When the initial uptake of tricarbonyl(trimethylenemethane)ruthenium after the inhibitor acetic acid (100 Pa; a layer with a one-molecule gap in each cell wherever it stays) on clean (0001) surface of ruthenium versus AlN(0001) with 3/4 ML of NH₂ and 1/4 ML of NH₃ bound atop the surface Al atoms (p_precursor = 10 Pa) is calculated with transition-state theory on r2SCAN+rVV10 (no better than guessing on published processes) (remark: this method missed its lab check on sticking probabilities; first steps on ideal surfaces, not a film's selectivity; this approach missed its lab check on selectivity; uptake on AlN may be too low; uptake on Ru(0001) is rough), the log10 of the ratio of the uptake rate on Ru(0001) to that on AlN at 150 °C is -3.0, the log10 of the ratio of the uptake rate on Ru(0001) to that on AlN at 250 °C is -2.7 and the log10 of the ratio of the uptake rate on Ru(0001) to that on AlN at 350 °C is -2.5.